{"compound": "gas-phase reaction Mo(cyclo[CH2CHCHCHCHCHCH])(CO)2 + C6H5OH → MoH(cyclo[CH2CHCHCHCHCHCH])(OC6H5)(CO)2", "system": "second reactant: a molecular model of a phenolic hydroxyl; surface modeled: an oxidised carbon mask, or a resist", "method": "PBE0-D3(BJ)//ωB97X-D3(BJ)", "remark": "not checked against measurements; a species has a lower, rearranged form", "molar reaction enthalpy ΔrH at T = 298 K [kJ mol⁻¹]": -50.5}
{"compound": "Al(CH₃CH(CH₂)CH₃)Cl* → AlCl* + CH₃CH(CH₂)CH₃* on the Al-terminated RuAl(100) surface", "method": "harmonic transition-state theory on r2SCAN+rVV10//rev-vdW-DF2", "remark": "the same calculation in rev-vdW-DF2 missed its lab check on barriers", "log10 k_fwd (s⁻¹) at 200 °C": 2.5, "log10 k_fwd (s⁻¹) at 300 °C": 4.3, "log10 k_fwd (s⁻¹) at 400 °C": 5.6, "common logarithm of the rate constant of the back reaction in s⁻¹ per site, at 300 °C and unit coverages": 9.3}
{"compound": "gaseous Ni(C2H4)", "system": "name: (ethylene)nickel", "method": "r2SCAN-D4//ωB97X-D3(BJ)", "remark": "not checked against measurements; more diffuse functions might bind the anion more", "adiabatic electron affinity [eV]": 0.42, "anion VDE [eV]": 0.40}
{"compound": "NiCp(NO) adsorbed on Si-terminated NiSi2(111)", "method": "rev-vdW-DF2", "remark": "this method missed its lab check on binding energies", "G_ads (harmonic), 10 Pa, 200 °C [eV]": -0.23, "G_ads (harmonic), 10 Pa, 300 °C [eV]": 0.04, "G_ads (harmonic), 10 Pa, 400 °C [eV]": 0.30}
{"compound": "gaseous PCl5⁺", "system": "doublet, in loosely held pieces, cation of: phosphorus pentachloride", "method": "ωB97X-D3(BJ)", "zero-point vibrational energy [eV]": 0.226, "lowest harmonic vibrational wavenumber [1/cm]": 39, "maximum harmonic vibrational wavenumber [1/cm]": 688}
{"compound": "AlN", "system": "Ru atom occupying an Al lattice site", "method": "r2SCAN with HSE06 band edges", "remark": "a charge may not be stable", "minimum stable charge state [e]": -3}
{"compound": "α-quartz SiO₂", "space_group": "P3₂21, No. 154", "system": "Cd atom occupying a Si lattice site, in its lowest form at each charge", "method": "r2SCAN", "remark": "a doubtful state; depends on the cell's size; not checked against measurements", "relaxation volume ΔV_rel of the 0 charge state [Å³]": 2.1, "dE_f/dε for biaxial strain in the (001) plane, tension positive, q = 0 [meV/%]": 41, "strain sensitivity of the defect formation energy under [100] uniaxial tensile stress, signed minimum over orientations (q = 0) [meV/%]": -77, "highest slope of formation energy vs. tensile strain among defect orientations, uniaxial stress along [100], charge 0 [meV/%]": 153}
{"compound": "a-Si₃N₄ slab terminated by NH₂ (4.3 nm⁻²) and NH (4.3 nm⁻²)", "system": "reaction NH2* + OctPO3H2 → C8H18O3P* + NH3 (OctPO3H2 = octylphosphonic acid), 2.33 nm² cell, gas at 10 Pa", "method": "transition-state theory on r2SCAN+rVV10", "remark": "not checked against measurements; its edge-sharing tetrahedra may be unusually reactive; one patch of a glass that a learned potential made; other bonds change too; the slab has a lower form; with estimated vibrations", "Arrhenius activation energy for desorption of the gaseous product at 250 °C [eV]": 0.82, "lg(A/s⁻¹), desorption of the gaseous product, T = 250 °C": 16.3, "log10[k_des(product) (s⁻¹)] at 250 °C": 8.4}
{"compound": "InGaZnO₄ with an amorphous structure", "system": "O atom (bonded to 2 In and 2 Zn; 2.78 Å from the defect) at an O vacancy holding one H (charge -1; as H on metal; the missing O was bonded to 1 In and 2 Ga; nearest metals Ga at 1.5 Å, Zn at 1.6 Å, Zn at 2.3 Å, Ga at 2.5 Å and Ga at 3.0 Å)", "method": "HSE06 on r2SCAN geometries", "remark": "such values missed their lab check; a learned potential made the glass; metals trap two of the electrons, and in HSE06 such forms are almost never as stable as charge +1", "¹⁷O QCC (C_Q) [MHz]": 2.36}
{"compound": "gaseous NiF⁻", "system": "triplet, anion of: nickel monofluoride", "method": "ωB97X-D3(BJ)", "remark": "a ground state's spin is unsure", "zero-point vibrational energy [eV]": 0.029, "ωe [1/cm]": 465}
{"compound": "amorphous In-Ga-Zn oxide (In:Ga:Zn = 1:3:2)", "system": "In atom (bonded to 6 O at 2.11 to 2.28 Å), defect-free, quenched sample 5", "method": "r2SCAN", "remark": "such values missed their lab check, which had only other elements; a learned potential made the glass", "¹¹⁵In quadrupole coupling C_Q (eQV_zz/h) [MHz]": 116, "asymmetry ηQ of the quadrupole coupling tensor": 0.73}
{"compound": "pair of neutral Cu and Re atoms in vacuum", "system": "lowest electronic state found, relative to the separate atoms", "method": "scalar-relativistic PBE0", "remark": "not checked against measurements; lacks spin-orbit coupling, which matters here", "pair potential V(r) at r = 1.6 Å [eV]": 8.867, "pair potential V(r) at r = 1.8 Å [eV]": 2.676, "pair potential V(r) at r = 2 Å [eV]": 0.054, "pair potential V(r) at r = 2.2 Å [eV]": -0.948}